optB86b-vdW run on tetragonal WRuO4 (space group No. 113) finished: D(E) averaged from about 0.4 eV below to about 0.4 eV above EF = 0.292 states/eV per atom